DFT results

(010)-oriented monoclinic K$_2$HOCl surface (P2$_1$/m), 8.3 Å thin film / HISS / EA 0.90 eV